DFT results

Calculations on the reaction SiH2Cl* → SiH2* + Cl* (further dissociation; following SiH2Cl2 → SiH2Cl* + Cl*; the grafted Si is bonded to three Ru of the surface) on bare Ru(0001) (1.01 nm² cell) with r2SCAN+rVV10 (remark: not checked against measurements; a ligand had already left the adsorbed group, unlike in the equation; the starting fragment isn't quite the equation's) yield an energy barrier of 0.25 eV and a reverse barrier height E$_{b}$,rev of 0.58 eV. Calculations on the gas-phase reaction [GaH2(OtBu)]2 → 2 GaH2(OtBu) with a collision-limit estimate on ωB97M-V//PBE0-D3(BJ) (remark: not checked against measurements) yield an upper-bound log10 k(p→∞) at 200 °C, with k in s⁻¹ of -1.5, an upper-bound log10 k(p→∞) at 300 °C, with k in s⁻¹ of 2.4 and an upper-bound log10 k(p→∞) at 400 °C, with k in s⁻¹ of 5.1. Calculations on the reaction C3H9OSi* + H* → C3H10OSi at a full inhibitor layer of (dimethylamino)trimethylsilane (bound by SiMe3(NMe2) + H* → SiC3H9* + C2H7N; 2.5 per nm²) on a-HfO$_{2}$ (6.7 OH/nm²) (1.19 nm² cell) with transition-state theory on rev-vdW-DF2//r2SCAN+rVV10 (remark: r2SCAN+rVV10 missed its lab check on layers' densities and losses; one patch of a glass that a learned potential made) yield an Arrhenius parameter E$_{a}$ for the forward rate constant at 250 °C of 0.64 eV, a base-10 logarithm of the forward rate constant in s⁻¹ at 250 °C of 6.3, an activation energy from the local Arrhenius slope for gaseous product desorption at 250 °C of 1.22 eV and a base-10 logarithm of the product desorption rate constant in s⁻¹ at 250 °C of 6.7. Calculations on an In atom (bonded to 5 O; to 6 O without the defect; 3.89 Å from the defect) at an O vacancy holding one H (charge +1; as H on metal; the missing O was bonded to 4 In; nearest metals In at 2.1 Å, In at 2.2 Å, In at 2.6 Å, In at 3.0 Å and In at 3.5 Å) in a-InZnO (In:Zn = 2:1) with DFT (r2SCAN) (remark: such values missed their lab check, which had only other elements; a learned potential made the glass) yield a ¹¹⁵In quadrupole coupling C_Q (eQV_zz/h) of 210 MHz and an electric field gradient asymmetry parameter of 0.80. With hybrid DFT (HSE06), we obtain for lead at the indium position in IGZO (space group R3m, No. 160) a r$_{min}$(Pb–O), charge state q = +1 of 2.17 Å, an off-center displacement of Pb (charge state +1) of 0.01 Å, a r$_{min}$(Pb–O), charge state q = -1 of 2.41 Å and an off-center displacement of Pb (charge state -1) of 0.22 Å. Calculations on ZrCl$_{4}$ on an unpassivated Si(100) wafer surface, p(2×2) with buckled dimers (coverage 0.85 per nm², intact) with RPBE-D3//r2SCAN+rVV10 (remark: the same calculation in r2SCAN+rVV10 missed its lab check; partly dissociated, with a bond stretched by over 18%; at best metastable, as a reacted form is lower in r2SCAN+rVV10) yield an adsorption energy E$_{ads}$ (negative = exothermic) of -1.29 eV. With LAK on r2SCAN geometries, we obtain for an O atom (neighbours Ga at 1.92 Å (which has 5 O), In at 2.10 Å (3 O), In at 2.25 Å (5 O); 2.56 Å from the defect) at an O vacancy (charge +1; the missing O was bonded to 3 In; nearest metals In at 1.7 Å, In at 2.2 Å, In at 2.3 Å, Ga at 3.1 Å and Zn at 3.4 Å) in amorphous InGaZnO_x (In/Ga/Zn molar ratio 2/3/1) (remark: a learned potential made the glass; this form is never the stable one in HSE06) a s-channel spin population in the atom's projector augmented-wave sphere of 0.008 electrons and a p-orbital spin population in the atom's PAW sphere of 0.096 electrons. Calculations on zinc at an interstitial site in germanium (at the measured lattice, charge +2, atom: Ge with 4 Ge at 2.47 to 2.52 Å and 1 Zn at 2.56 Å, 2.6 Å from the defect) with HSE06 ΔSCF on r2SCAN geometries (remark: such values missed their lab check; one k-point can split like atoms by about 0.3 eV; less sure, as charge may have moved towards the hole) yield a Ge 2p core-level shift relative to the perfect crystal of 0.64 eV. Calculations on the gas-phase dissociative ionization e⁻ + AgCl(CO) → Ag(CO)⁺ + Cl + 2 e⁻ with ωB97M-V//ωB97X-D3(BJ) (remark: not checked against measurements) yield a thermodynamic energy threshold E$_{thr}$ at 0 K of 10.58 eV. Calculations on the reaction Ta(NH)I* → TaI* + NH* on N-terminated ε-TaN(10-11) with RPBE//rev-vdW-DF2 (remark: this method puts whole depositions too far uphill) yield a reaction energy with each species adsorbed separately of 0.39 eV. With DFT-PBEsol, we obtain for Ca on Si's site paired with one Si vacancy in CaSi (space group Cmcm) (remark: not checked against measurements) an E$_{bind}$ for Si vacancy and Ca on Si's site (energy cost of separating the pair) of 1.18 eV. With ωB97M(2) with measured sublimation enthalpies and rev-vdW-DF2's formation energy of the solid, we obtain for the reaction Ni(CH2CHCH2)2(g) + AlI3(g) → NiAl(s) + 3 C2H2(g) + 1/2 H2(g) + 3 HI(g) (remark: the same calculation in ωB97M-V missed its lab check) an enthalpy of reaction at 298 K of 8.01 eV. Calculations on Br2 adsorbed on hydroxylated monoclinic ZrO2(-111), with 4.5 bridging OH per nm² (coverage 0.75 per nm², intact) with HSE06-D3//r2SCAN+rVV10 (remark: not checked against measurements; a bond of the surface opens) yield an adsorption energy E$_{ads}$ (negative = exothermic) of -0.90 eV. With DFT (r2SCAN), we obtain for amorphous indium gallium zinc oxide (In:Ga:Zn = 2:2:1 in atomic ratio) with interstitial hydrogen (charge -1, with H bonded to In at 1.87 Å, In at 2.03 Å, and 2.55 Å from the nearest O) (remark: a learned potential made the glass; this method's wavenumbers just missed their lab check) a highest H vibrational frequency in the harmonic approximation of 1449 cm^-1 and a Bader charge of H of -0.47 e. Calculations on the N-for-O substitution in amorphous Ga-Zn oxide with 1 Ga to every 1 Zn (charge 0, with N bonded to Ga at 1.92 Å, Zn at 1.92 Å, Zn at 1.97 Å, Zn at 2.04 Å) with DFT (r2SCAN) (remark: a learned potential made the glass) yield an AIM charge q(N) of that atom of -1.26 e. Calculations on wz-AlN with a cation-site Lu concentration of 8.33% ((0001) film at +1% biaxial strain, one quasi-random Al44Lu4N48 cell) with DFT (LDA) (remark: not checked against measurements) yield an open-circuit longitudinal sound velocity along the c axis of 9.04 km s⁻¹. Calculations on the surface reaction NH* + O* → OH* + N* on the Si-terminated NbSi$_{2}$(10-12) surface with rev-vdW-DF2 (remark: not checked against measurements; the surface itself rearranges) yield a reaction energy with each species adsorbed separately of 0.83 eV. Calculations on the gas-phase reaction Zr(NMe2)4 + H2O → Zr(NMe2)3(OH) + HNMe2 with transition-state theory on ωB97M(2)//PBE0-D3(BJ) (remark: not checked against measurements; the reactants first form a complex; the barrier from the reactants' complex may be much higher) yield a log10(k′/s⁻¹), with k′ the pseudo-first-order rate constant at 100 Pa co-reactant and 200 °C of 4.8, a log10(k′/s⁻¹), with k′ the pseudo-first-order rate constant at 100 Pa co-reactant and 300 °C of 4.4 and a log10(k′/s⁻¹), with k′ the pseudo-first-order rate constant at 100 Pa co-reactant and 400 °C of 4.1. Calculations on the aqueous cleavage of the B-F bond of [B(OH)3-F]⁻ by water (helped by HF) (3 further explicit waters, etchant at 1 mol/L, dissociative path) with r2SCAN-D4/SMD//B3LYP-D4 (remark: this method missed its lab check) yield a ΔG‡ at 25 °C (maximum rise in G from the reactants or any prior minimum) of 36.1 kJ mol⁻¹ and a log10 of the per-bond transition state theory rate in s⁻¹ at 25 °C in 1 M etchant of 6.5. With RPBE//rev-vdW-DF2, we obtain for MoBr$_{4}$ on Mo(110) with 8.0 preadsorbed N atoms per nm² (1.12 nm² cell) (remark: the same calculation in rev-vdW-DF2 missed its lab check on clean surfaces; the layer rearranges into a higher form than its reference, and a lower one may exist; an adsorbed state may be short-lived; it may split as it lands) an E$_{ads}$ (negative if bound) of -0.94 eV and a change in adsorption energy relative to the clean surface (positive = weaker binding) of 3.14 eV. With PBE0-D3(BJ)//ωB97X-D3(BJ), we obtain for electron-induced dipolar dissociation (DD) of an isolated Ir(O$_{2}$CH) molecule into Ir⁺ and [O$_{2}$CH]⁻ (remark: not checked against measurements; a ground state's spin is unsure) a thermodynamic energy threshold E$_{thr}$ at 0 K of 8.51 eV. With rev-vdW-DF2, we obtain for CpH adsorbed on Cu(111) a d(C_ads–Cu_surf), shortest of 2.29 Å and a longest C-C bond length in the adsorbate of 1.51 Å. Calculations on an In atom (neighbours O at 2.05, 2.12, 2.14, 2.27 and 2.49 Å; nearest metal In at 3.16 Å; 4.11 Å from the defect) at interstitial H (charge 0; as H on metal; nearest metals Zn at 1.7 Å, Zn at 1.8 Å, In at 2.3 Å, In at 2.7 Å and Zn at 3.5 Å) in a-InZnO (In:Zn = 1:2) with DFT (r2SCAN) (remark: a learned potential made the glass; this form is never the stable one in HSE06) yield a s-channel spin population in the atom's projector augmented-wave sphere of 0.002 electrons, a p-orbital spin population in the atom's PAW sphere of 0.002 electrons and a local d spin magnetization in the PAW sphere of 0.001 electrons. With r2SCAN+rVV10, we obtain for the reaction N-H* + Hf(OiPr)4 → N-Hf(OiPr)3* + iPrOH (Hf(OiPr)4 = tetraisopropoxohafnium) at a full inhibitor layer of acetic acid (bound by AcOH + NH2* → C2H3O2* + NH3; 4.3 per nm²), less one molecule per cell, on amorphous Si3N4 with 4.3 NH2 and 4.3 NH per nm² (1.16 nm² cell) (remark: one patch of a glass that a learned potential made; the slab has a lower form) a transition-state Bader charge of the reacting N atom of -2.18 e, a transition-state Bader charge of the reacting H atom of 0.58 e, a transition-state Bader charge of the reacting Hf atom of 2.71 e and a transition-state Bader charge of the reacting O atom of -1.24 e. Calculations on V_O containing one H in amorphous In_1Ga_4Zn_1O_x (charge -1, with H bonded to In at 1.84 Å, Zn at 1.92 Å, and 2.73 Å from the nearest O) with DFT (r2SCAN) (remark: a learned potential made the glass; this method's wavenumbers just missed their lab check) yield a highest H vibrational frequency in the harmonic approximation of 1379 cm^-1 and a Bader charge of H of -0.46 e. With r2SCAN+rVV10, we obtain for polar orthorhombic (Pca21) Hf0.5Zr0.5O2 with Mg on 3.12% of the cation sites and compensating vacancies on 1.56% of the O sites (stress-free, one quasi-random Zr16Hf15MgO63 cell) a direction-averaged clamped-strain static permittivity of 22.9, an ε$_{a}$ at fixed strain (static, long axis) of 19.8, a static relative permittivity ε$_{r}$ along the b axis at constant strain of 24.2 and a static k value along the polar c axis at fixed strain of 24.6. With B2GP-PLYP-D3(BJ)//ωB97X-D3(BJ), we obtain for the gas-phase ion-pair formation e⁻ + Mo(NtBu)2(NMe2) → Mo(NtBu)(NMe2)⁻ + NtBu⁺ (rearranged) + e⁻ (remark: not checked against measurements; spin-contaminated) a thermodynamic energy threshold E$_{thr}$ at 0 K of 10.53 eV. With DFT (r2SCAN), we obtain for an In atom (bonded to 6 O; 3.80 Å from the defect) at an O vacancy holding one H (charge +1; as H on metal; the missing O was bonded to 3 In and 1 Ga; nearest metals Ga at 1.8 Å, In at 2.3 Å, In at 2.4 Å, Ga at 3.2 Å and In at 3.3 Å) in a-InGaO (In:Ga = 1:1) (remark: such values missed their lab check, which had only other elements; a learned potential made the glass) a ¹¹⁵In quadrupole coupling C_Q (eQV_zz/h) of -198 MHz and an electric field gradient asymmetry parameter of 0.22. With HSE06 ΔSCF, we obtain for an Al atom (bonded to 4 O at 1.73 to 1.81 Å; 1.8 Å from the defect's centre; 1.5 Å into the amorphous Al2O3 from the interface at the Ga face (0001) of GaN) at an O vacancy (charge +2; 2.7 Å into the amorphous Al2O3 from the interface at the Ga face (0001) of GaN) in a stack of GaN(0001)–Al$_{2}$O$_{3}$ interface structure (remark: atoms' shifts narrowly missed their lab check; one small model of the interface; the glass has partly ordered; includes a wider rearrangement of the stack; atoms move off their sites; the frozen core made Al's shifts 12% off in test molecules) a change in the same atom's Al 2p binding energy on introducing the defect of 0.26 eV. With rev-vdW-DF2, we obtain for an adlayer of cod on Si-terminated PtSi(011) (axes b < a < c) (1.58 nm² cell, cod: 1,5-cyclooctadiene) (remark: not checked against measurements; the surface itself rearranges; a forced packing, past saturation) an average chemisorption or physisorption energy per adsorbate at 4.4 per nm², negative if bound of 0.15 eV. Calculations on an In atom (neighbours O at 2.09, 2.12, 2.17, 2.18, 2.19 and 2.26 Å; nearest metal Ga at 2.87 Å; 2.56 Å from the defect) at interstitial H (charge +1; as a hydroxyl; nearest metals In at 2.6 Å, In at 2.6 Å, In at 2.9 Å, In at 3.2 Å and Ga at 3.4 Å) in amorphous In-Ga oxide (In:Ga = 2:1) with r2SCAN ΔSCF (remark: not checked against measurements; a learned potential made the glass; without the cell's charged background, about 0.2 eV higher per unit of positive charge) yield an In 3d BE shift vs. mean In BE of the defect-free film of -0.21 eV. Calculations on an O atom (bonded to 1 In, 1 Ga and 1 Zn; 3.56 Å from the defect) at interstitial H (charge +1; as a hydroxyl; nearest metals Zn at 2.5 Å, Zn at 2.5 Å, In at 2.7 Å, Ga at 2.9 Å and Zn at 3.0 Å) in amorphous In-Ga-Zn oxide (In:Ga:Zn = 1:3:6) with DFT (r2SCAN) (remark: such values missed their lab check; a learned potential made the glass; the structure isn't a minimum in HSE06) yield a ¹⁷O QCC (C_Q) of 5.56 MHz and an electric field gradient asymmetry parameter of 0.67.